DFT results

Calculations on trigonal MgNpRuO$_{6}$ (space group P321, No. 150) with r2SCAN meta-GGA yield a density of 7.25 g/cm³, an energy above competing phases of 44 meV/atom and a cohesive energy of 5.64 eV/atom.
With r2SCAN+U, we obtain for hexagonal Fe$_{2}$MoO$_{6}$ (space group P6$_{3}$/mmc, No. 194) a density of 4.07 g/cm³.
With r2SCAN meta-GGA, we obtain for monoclinic Tl$_{4}$O(CO$_{3}$) (space group Pc, No. 7) a density of 7.83 g/cm³, an energy above competing phases of 8 meV/atom and a cohesive energy of 4.07 eV/atom.
Calculations on trigonal NaPbTe (space group P-3m1, No. 164) with optB86b-vdW yield a density of 4.90 g/cm³, an energy above competing phases of 252 meV/atom and a states at Fermi level of 0.26 per eV per atom.